With rev-vdW-DF2, we obtain for the reaction Rh(acac)* → Rh* + acac* on Si-terminated MnP-type RhSi(011) (axes b < a < c) (acac: acetylacetonate) (remark: this method missed its lab check; the saddle is mainly another motion than the bond's breaking) a forward activation barrier from the adsorbed reactant of 1.26 eV.
With DFT (LDA), we obtain for polar Pca2₁ Hf0.5Zr0.5O2 containing Mn on 6.25% of cation sites together with compensating O-site vacancies on 3.12% of O sites (zero stress, one Hf15Zr15Mn2O62 special quasirandom structure (SQS)) (remark: not checked against measurements) a computed electronic band gap (counting any defect levels) of 1.06 eV.
With r2SCAN+rVV10, we obtain for a shorted capacitor of polar (Pca21) Hf0.5Zr0.5O2 (001) between W(110) electrodes (8 cation planes thick, ordered alloy, bcc W strained to fit the film, abrupt single-domain model, polarization counted from cubic fluorite, with 1/2 O removed and 1/2 N added for each outermost cation at its top interface, polarized toward the top interface, at the interface that the polarization points toward) (remark: not checked against measurements; the film reconstructed here) an interplanar distance from the film's interfacial cation layer to the nearest electrode plane of 2.57 Å, an interface-plane rumpling on the electrode side of 0.32 Å, an area-normalized Bader charge of the adjacent half-electrode of 1.70 e/nm², a mean QTAIM charge of the outermost N atoms in the film of -1.56 e, a mean QTAIM charge of the outermost O atoms in the film of -1.27 e and a signed distance from the film's outermost cation plane to its outermost nitrogen atom (outward positive) of 1.33 Å.
With HSE06 on r2SCAN geometries, we obtain for an O atom (bonded to 1 In and 3 Zn; 2.95 Å from the defect) at an O vacancy holding one H (charge -1; as H on metal; the missing O was bonded to 1 In, 1 Ga and 2 Zn; nearest metals Ga at 1.9 Å, In at 2.2 Å, Zn at 2.2 Å, Zn at 2.7 Å and Zn at 3.6 Å) in a-InGaZnO4 obtained at a quenching rate of 270 K ps⁻¹ (remark: such values missed their lab check; a learned potential made the glass; it may ionize in a larger cell; metals trap two of the electrons, and in HSE06 such forms are almost never as stable as charge +1) a ¹⁷O quadrupole coupling C_Q (eQV_zz/h) of 1.29 MHz.
Calculations on the reaction SiH2* → SiH* + H* (decomposition of an adsorbed fragment; the group's H moves to a surface Si atom that is bonded to its site) bridging neighbouring atoms of two dimers in one row (Si and Si) on otherwise clean silicon (001) surface with 2×1 periodicity and a single phosphorus atom immediately below the reaction site (in-plane supercell area 2.36 nm²) with RPBE//r2SCAN+rVV10 (remark: not checked against measurements) yield a reaction energy of 0.07 eV and a ΔEr to the product at the lowest-energy site found of -0.23 eV.
Calculations on the reaction MoHO2Br* + H* → MoO2Br* + H2* on Mo(110) with harmonic transition-state theory on RPBE//rev-vdW-DF2 yield a log10 of the site-normalized forward rate constant in s⁻¹ at unit coverages, 200 °C of 2.0, a log10 of the site-normalized forward rate constant in s⁻¹ at unit coverages, 300 °C of 4.1, a log10 of the site-normalized forward rate constant in s⁻¹ at unit coverages, 400 °C of 5.5 and a lg(k_rev/s⁻¹) at 300 °C, site-normalised, unit coverages of 9.3.
Calculations on a gain peak (mostly the wag of CH2 bonded to C and S) in the infrared difference spectrum (after less before, reacting groups only, field normal to the surface, 20 cm-1 line width) of the step EtSH → SEt* + H* (EtSH dissociates at a bond to H) on bare Cu(111) (0.9 nm² cell) with r2SCAN+rVV10 (remark: such values missed their lab check in r2SCAN+rVV10; the product may have lower forms) yield a harmonic normal-mode frequency of 1247 1/cm.
Calculations on the reaction [C2H3O2]* + Mo(PhEt)2 → [C2H3O2]Mo(PhEt)* + PhEt (Mo(PhEt)2 = bis(ethylbenzene)molybdenum) at a full inhibitor layer of acetic acid (bound by AcOH → C2H3O2* + ½ H2; 7.4 per nm²), less one molecule per cell, on bare W(110) surface (1.48 nm² periodic slab, gas held at 10 Pa) with transition-state theory on rev-vdW-DF2//r2SCAN+rVV10 (remark: not checked against measurements; from a constrained structure, not a true saddle; the top may be a constrained point on the way into the layer; the true top may be higher; with estimated vibrations) yield a base-10 logarithm of the unimolecular rate constant from the adsorbed state in s⁻¹ at 250 °C of -19.5.
Calculations on gaseous VBr with r2SCAN-D4//PBE0-D3(BJ) yield an energy of the broken-symmetry triplet relative to the quintet of 83.5 kJ/mol.
Calculations on the reaction SiHCl3(g) + H* → SiHCl2* + HCl(g) (exchange with a surface group; the two bonds swap partners) at a surface Ge atom on H-terminated Ge(110) (in-plane supercell area 1.36 nm²) with ωB97M-V//r2SCAN+rVV10 with a CCSD(T) cluster correction (remark: not checked against measurements) yield a forward reaction barrier from the adsorbed state of 2.55 eV, an apparent activation energy (TS relative to the separated reactants) of 2.24 eV, a reverse barrier height with respect to the products in their adsorbed state of 1.89 eV and an Ea,overall incl. desorption (largest energy increase from any state to a later one) of 2.55 eV.
With DFT-r2SCAN, we obtain for an H on metal at an O vacancy holding one H (charge +1) in amorphous In-Ga-Zn-O (In:Ga:Zn = 1:1:2) (remark: such values missed their lab check, which had only other elements; a learned potential made the glass; some sites include a lasting rearrangement of the glass) an arithmetic mean of the ²H C_Q magnitudes at 17 sites of 0.054 MHz, a ²H nuclear quadrupole coupling constant C_Q (absolute value, minimum over 17 sites) of 0.034 MHz, a highest absolute value of C_Q(²H) across 17 sites of 0.083 MHz and a 1σ scatter of absolute ²H C_Q values over 17 sites of 0.015 MHz.
With RPBE ΔSCF on r2SCAN+rVV10 geometries, we obtain for an N atom (bonded to N, and to Ru of the surface) of intact adsorbed N2O on (2×2)-O/Ru(0001) (0.25 ML, hcp hollow) (surface coverage 0.99 nm⁻²) (remark: at best metastable, as a reacted form is lower) a N 1s core-level binding energy relative to EF (calibrated against one experimental peak) of 400.32 eV.
With r2SCAN+rVV10 on r2SCAN geometries, we obtain for an Y atom dissolved interstitially in amorphous SiO2 (net charge +1, Fermi energy at midgap, cell average over ground-state sites) (remark: not checked against measurements; a learned potential made the glass) a solution energy relative to bulk Y of -1.52 eV and an E_sol (ref. free Y atom) of -5.86 eV.
Calculations on a vacancy of O next to a vacancy of O in hexagonal La2O3 (P-3m1) (charge -3, spin 3/2, on the O site with 4 La at a mean 2.39 Å and the O site with 4 La at a mean 2.39 Å, about C2h symmetry, nucleus: O with 4 La at 2.34 to 2.44 Å, 4.65 Å from the atom with the most spin, mean of 4 alike) with DFT-HSE06 (remark: the ground state is unsure) yield a ¹⁷O HFC principal value Aii (lowest in magnitude) of 0.18 MHz, a principal component of A(¹⁷O) with the second-largest magnitude of -0.30 MHz, an oxygen-17 hyperfine interaction tensor eigenvalue farthest from zero of -1.44 MHz and a core contribution to the ¹⁷O Fermi contact term of 0.27 MHz.
Calculations on the ligand redistribution TiF4(g) + BH3(g) → TiHF3(g) + BH2F(g) with ωB97X-D3(BJ) yield an interatomic distance R(Ti-H) of the newly created bond in the first product of 1.67 Å, a Mayer's bond order for the new titanium-hydrogen bond in the first-listed product of 0.97, a Hirshfeld charge of Ti in the first product of 0.75 e, a length of the newly formed B–F bond in the second product of 1.32 Å, a Mayer bond order between the newly bonded B and F atoms in the second product of 1.21 and a Hirshfeld charge of the boron atom in the second product of 0.26 e.
Calculations on gaseous Rh(OMe)2 (name: dimethoxorhodium) with ωB97M-V//ωB97X-D3(BJ) yield a ground-state 2S + 1 value of 2.
Calculations on one calcium atom on free-standing monolayer 1H-WSe2 with one tungsten vacancy (adatom binding site reached from the lower side) with r2SCAN+rVV10 yield an electrons lost by Ca according to Bader charge analysis of 1.46 e, a Hirshfeld spin population of Ca, N↑ − N↓ of 0.00 Bohr magnetons, a total spin moment of the cell of 0 Bohr magnetons and a r_min(Ca–Se) of 2.66 Å.
Calculations on N2O/CoSi2(111), clean surface, Si-Co-Si trilayer termination (molecular adsorbate, areal density 0.91 nm⁻²) with r2SCAN+rVV10 (remark: at best metastable, as a reacted form is lower in r2SCAN+rVV10) yield a shortest bond length between an N atom of the adsorbate and an Co atom of the surface of 1.88 Å, a shortest bond length between an N atom of the adsorbate and an Si atom of the surface of 1.81 Å, a shortest bond length between an O atom of the adsorbate and an Si atom of the surface of 1.75 Å, a largest N-O bond length change upon adsorption of 0.192 Å and a maximum change in N–N bond length upon adsorption of 0.120 Å.
With HSE06 (relaxed in HSE06), we obtain for O vacancy in amorphous In–Zn–O with a cation ratio In:Zn of 1:3 (mean value over the sites) (remark: a learned potential made the glass; not checked against measurements) a minimum single-hop barrier for vacancy migration, q = +2 of 0.58 eV.
Calculations on the band of the umbrella of GeH3 bonded to Ge (one mode per cell) at the reacting site after the step GeH4(g) → GeH3* + H* (at neighbouring atoms of two dimers in one row (bare Si and bare Ge)) on clean Si(001)-(2×1) surface (2.4 nm² per periodic cell) with DFT-PBEsol (remark: the product may have lower forms) yield a harmonic normal-mode frequency of 727 1/cm.
Calculations on C diffusion along the coincidence interface of Rh(111) with O-terminated α-quartz SiO2(0001) (13:4 coincidence cell, rotation angle 13.9°, SiO2 strained by -1.5% and -1.5%) with DFT-PBEsol (remark: the same calculation in r2SCAN missed its lab check; an idealized interface) yield an energy of C in the substitutional position above its ground-state configuration there of 0.63 eV and an energy of interstitial C above the most favourable C configuration there of 0.00 eV.
Calculations on the aqueous cleavage of the Si-Si bond of Si(SiH3)2F-SiH3 (a cluster model of silicon) by OH⁻ (3 further explicit waters, etchant at 1 mol/L, associative path) with ωB97M-V/SMD//B3LYP-D4 (remark: this method missed its lab check; no saddle was found, so a constrained structure stands in for it) yield a ΔG(TS2, Si–Si cleavage) vs. separated reactants at 25 °C of 11.7 kJ mol⁻¹.
With CCSD(T)//PBE0-D3(BJ), we obtain for the gas-phase reaction MoCpMe(CO)3 + H2 → MoCpH(CO)3 + CH4 (remark: not checked against measurements) a ΔrH(298 K) of -89.0 kJ mol⁻¹.
Calculations on the reaction CH2C(C)C(CH2)CH2* → CH2CCH2* + CH2CC* on Al-terminated RuAl(100) with rev-vdW-DF2 (remark: not checked against measurements) yield an energy of reaction with all species adsorbed separately of 0.44 eV.
Calculations on the gas-phase dissociation TiF4(OMe2) → TiF3(OMe2) + F with r2SCAN-D4//ωB97X-D3(BJ) (remark: not checked against measurements) yield a BDE(0 K) of 5.93 eV.
Calculations on gaseous RhCl3 (name: rhodium trichloride) with CCSD(T)//ωB97X-D3(BJ) (remark: not checked against measurements; a ground state's spin is unsure; not a one-electron transition, so may not be a spectrum's first strong band) yield an E(neutral) − E(anion) at the anion's equilibrium geometry of 4.74 eV.
With DFT-r2SCAN, we obtain for an In atom (bonded to 5 O; 3.83 Å from the defect) at interstitial H (charge -1; as a hydroxyl; nearest metals Ga at 2.4 Å, In at 2.6 Å, Ga at 2.9 Å, Ga at 3.0 Å and Ga at 3.1 Å) in non-crystalline In-Ga oxide of metal composition In:Ga = 1:1 (remark: such values missed their lab check, which had only other elements; a learned potential made the glass; metals trap two of the electrons, and in HSE06 such forms are almost never as stable as charge +1; includes a lasting rearrangement of the glass) a nuclear quadrupole interaction constant C_Q(¹¹⁵In) of -157 MHz and an asymmetry parameter of the nuclear quadrupole interaction of 0.13.
With RPBE//rev-vdW-DF2, we obtain for adsorbed BH on the (111) surface of nickel (slab cell with a surface area of 0.85 nm²) (remark: not checked against measurements) a mean reaction energy per adsorbate for forming the adlayer from BH3(g) and H2(g), at 18.9 nm⁻² of -0.96 eV and a mean reaction energy per adsorbate for forming the adlayer from BH3(g) and H2(g), at 21.2 nm⁻² of -0.86 eV.
Calculations on F on O's site in amorphous In-Ga-Zn oxide (In:Ga:Zn = 3:1:2) (at an O site originally bonded to Zn at 1.93 Å, Zn at 1.94 Å, In at 2.05 Å) with HSE06 (relaxed in HSE06) (remark: a learned potential made the glass; not checked against measurements; one site in one model) yield a transition level (+/-) below Ec of -0.88 eV.
Calculations on the reactant complex of the gas-phase reaction Ru(tmm)(CO)2 + C6H5OH → RuH(OC6H5)(tmm)(CO)2 (singlet; second reactant: a molecular model of a phenolic hydroxyl; surface modeled: an oxidised carbon mask, or a resist; tmm: trimethylenemethane) with r2SCAN-D4//ωB97X-D3(BJ) (remark: not checked against measurements) yield a 298 K enthalpy referenced to the isolated reactants of -82.4 kJ mol⁻¹.
Calculations on tetragonal (P4mm) PbTiO3(001) sandwiched between short-circuited Rh(001) electrodes (17 cation planes thick, ending in TiO2, fcc Rh strained to fit the film, abrupt single-domain model, planes counted from the interface that the polarization points away from) with r2SCAN+rVV10 (remark: not checked against measurements) yield a layer-averaged cation Bader charge (cation layer 13) of 2.30 e, a layer-averaged cation Bader charge (cation layer 14) of 1.43 e, a layer-averaged cation Bader charge (cation layer 15) of 2.29 e, a layer-averaged cation Bader charge (cation layer 16) of 1.42 e and a layer-averaged cation Bader charge (cation layer 17) of 2.02 e.
Calculations on a C atom (bonded to 2 O and C) of intact adsorbed CF3COOH on hydroxylated α-Al2O3(0001), with 15.3 bridging OH per nm² (coverage 0.73 per nm²) with r2SCAN+rVV10 (remark: partly dissociated, with a bond stretched by over 18%) yield a smallest bonded C–O distance of 1.23 Å, a largest bond length d(C–O) of 1.28 Å, a r(C-C) of 1.55 Å and a height relative to the topmost heavy atom of the surface before adsorption of 3.0 Å.